{"formula": "Ba5 Hg1", "sg": "C2/m", "xc": "r²SCAN+D3(BJ)", "formation energy from the elements [eV atom⁻¹]": -0.2}
{"formula": "TiRuRhB", "sg": "F-43m", "xc": "MS1", "formation energy from the elements [eV atom⁻¹]": -0.4}
{"formula": "Bi2 O6 Sr1 Ti1", "sg": "R3", "xc": "BEEF-vdW", "remark": "doubtful: it includes the strain energy of another functional's geometry", "formation energy from the elements [eV atom⁻¹]": -2.2}
{"formula": "Cr3Si-type Mo3Pt", "xc": "DFT (r2SCAN)", "formation energy from the elements [eV atom⁻¹]": -0.1}
{"formula": "Sb3S4", "sg": "R-3m", "xc": "rev-vdW-DF2", "formation energy from the elements [eV atom⁻¹]": -0.3}
{"formula": "Li1 Mg1 P1", "sg": "P4/nmm", "xc": "hybrid DFT (HSE06)", "formation energy from the elements [eV atom⁻¹]": -0.8}
{"formula": "ReMo3S7Se", "sg": "P3m1", "xc": "DFT (LDA)", "remark": "doubtful: it includes the strain energy of another functional's geometry", "formation energy from the elements [eV atom⁻¹]": -0.9}
{"formula": "KSrBi", "sg": "P4/nmm", "xc": "DFT (LDA)", "formation energy from the elements [eV atom⁻¹]": -0.7}